Calculated properties

Crystal & Space group & Case & Functional & Result \\
\hline
CuZn2InS4 & Pmn21 & - & r2SCAN & cell volume per atom 20.4 Å^3/atom \\
Ba₄Zn₃Ga & Pmm2 & - & r2SCAN & bulk elastic modulus 24 GPa \\
WNi₆Al & P4/mmm & (1 1 1) facet, nonmagnetic calculation & r2SCAN & surface formation energy 2.55 J/m^2 \\
Ca₂AuIn & Fm3̄m & - & r2SCAN & net spin moment 0.00 μ_B/atom \\